## Nb2MoWO10 (space group P-4m2)
r2SCAN meta-GGA results
calculated band gap: 0.0 eV

## MnNiSe2 (space group P-3m1), (10-10) surface, 9.4 Å film
PET-OMat-S (machine-learned potential) results
surface energy: 0.4 J/m2

## Sc6As5Se (space group C2/m)
PET-MAD-S 1.6 (machine-learned potential) results
formation energy: -1.7 eV/atom

## Cs2AgCoI5Cl (space group Cm)
HSE06 hybrid DFT results
calculated band gap: 1.6 eV